First-principles data

A (100) slab of tetragonal LaAu2GaSn in No. 129 (film thickness 9.1 Å) was studied in HSE06, where its DOS near E_F (about ±0.2 eV) equals 0.467 states/eV per atom.
Within PBEsol+D3(BJ), a (11-20) slab of trigonal SrSn2Ge2 in No. 164 (film thickness 9.6 Å) is found to have a DOS near E_F (about ±0.2 eV) of 0.541 states/eV per atom.